compound  symmetry  theory  resistivity ρ at 300 K [micro-ohm cm]
Y₂Pt₃Cu  R-3m  DFT-PBEsol  25.9
NiAuSn2  P-3m1  DFT (r2SCAN)  10.7